Sb_6/ML-MoSe<sub>2</sub> (ML = monolayer), no reaction with the surface
functional: r2SCAN+rVV10
remark: this method missed its lab check; the flat form isn't level
energy of the heaped or upright form less the flat-lying form: -1.88 eV

Re_2 cluster on an h-BN monolayer, no reaction with the surface
functional: r2SCAN+rVV10
remark: this method missed its lab check; the flat form may be barely stable, or a saddle
energy of the heaped or upright form less the flat-lying form: -0.17 eV

Cu(100)-supported Fe5 cluster, no reaction with the surface
functional: r2SCAN+rVV10
remark: this method missed its lab check
energy of the heaped or upright form less the flat-lying form: -0.14 eV

Al(111)-supported Pd4 cluster, no reaction with the surface
functional: RPBE
remark: the same calculation in r2SCAN+rVV10 missed its lab check; a larger cell may hold a lower, longer shape; rests on an intact structure that is metastable against reacting with the surface
energy of the heaped or upright form less the flat-lying form: 1.63 eV

a 3-atom Mn cluster on Si(111), with one CH3 on each top Si atom, unreacted with the surface
functional: rev-vdW-DF2
remark: the same calculation in r2SCAN+rVV10 missed its lab check; may include a change of the surface itself; rests on an intact structure that is metastable against reacting with the surface; the heaped form may be barely stable, or a saddle
energy of the heaped or upright form less the flat-lying form: 0.13 eV

a 4-atom Ta cluster on Pt(111), unreacted with the surface
functional: r2SCAN+rVV10
remark: this method missed its lab check; rests on an intact structure that is metastable against reacting with the surface; the program warned about an electronic state
energy of the heaped or upright form less the flat-lying form: 1.13 eV

a 4-atom Re cluster on bare TiC(100), unreacted with the surface
functional: PBEsol
remark: the same calculation in r2SCAN+rVV10 missed its lab check
energy of the heaped or upright form less the flat-lying form: 3.07 eV

Co(0001)-supported Fe6 cluster, no reaction with the surface
functional: RPBE
remark: the same calculation in r2SCAN+rVV10 missed its lab check
energy of the heaped or upright form less the flat-lying form: 0.23 eV